{"compound": "Ni2MnGa", "space_group": "I4/mmm", "system": "(101) surface, ending in half a plane of Mn over Ni", "method": "r2SCAN", "specific surface energy [J m-2]": 2.15}
{"compound": "CaAgBi", "space_group": "P63mc", "system": "Ag interstitial (Ag_i)", "method": "r2SCAN+rVV10 with HSE06 band edges", "transition level ε(1+/0) measured from the VBM [eV]": 0.12, "transition level ε(1+/0) measured down from the CBM [eV]": 0.00}